Calculated properties

r2SCAN on r2SCAN+rVV10 geometries gives an F atom (bonded to Hf of the surface) of reacted ClF3 (split into ClF2 (on Hf and O) and F (on Hf)) on hydroxylated m-HfO₂(001) slab with 7.6 bridge-bonded OH per nm² of surface (coverage 0.95 per nm²) (remark: other products may be lower) a ground-state QTAIM charge of F of -0.74 e, a final-state partial charge on F from Bader analysis, including the charge of the core hole of 0.02 e and a Bader electron gain ΔN of the adsorbate in response to core ionization (overestimates the transferred charge) of 0.20.